First-principles data

WNb2CN2 (space group Amm2) by PET-OMat-S (machine-learned potential) => shear modulus (VRH average) 221.7 GPa, Hill-averaged Young's modulus 543.9 GPa, Poisson's ratio from the Hill-averaged bulk and shear moduli 0.227, vL (polycrystal) 7.788 km s⁻¹, transverse acoustic velocity vT in polycrystalline form 4.630 km s⁻¹, θD from elastic constants 687.0 K
Sr2LaFeRu2O9 (space group P-3m1) by DFT-PBEsol => vL (polycrystal) 6.660 km s⁻¹, transverse acoustic velocity vT in polycrystalline form 3.532 km s⁻¹, θD from elastic constants 513.8 K
BaCaF2Br2 (space group P4mm) by DFT-r2SCAN => softest optical mode frequency at q = 0 (negative if unstable) 76.69 cm-1
Nb2Ru (space group P-3m1), P = 6 GPa by DFT-r2SCAN => lattice constant a 4.490 Å, unit-cell parameter c 5.484 Å, volumetric mass density 9.952 g/cc, average nearest-neighbor distance 2.726 Å, shortest Nb nearest-neighbour distance 2.719 Å, maximum distance from Nb to its first-shell neighbors 2.765 Å